Calculated properties

- ligand-exchange pathway from RhCl3 + GeH4 to RhHCl2 + GeH3Cl in the gas phase: ωB97X-D3(BJ) (remark: a ground state's spin is unsure) activation entropy at 298 K and 1 bar (from separated reactants, triplet path) -130.7 J/(mol K), zero-point contribution to the activation enthalpy (from separated reactants, triplet path) 5.5 kJ/mol